Calculated properties

formula  space group  system  method  remark  ²⁷Al nuclear quadrupole coupling constant (NQCC) [MHz]  EFG asymmetry parameter η
wurtzite aluminum nitride  P63mc  Ta replacing Al (Ta_Al), charge 0, spin 1, about C3v symmetry, nucleus: Al with 4 N at 1.87 to 1.91 Å, 3.31 Å from the atom with the most spin, mean of 3 alike  HSE  the sign means little, as η is near 1  2.71  0.91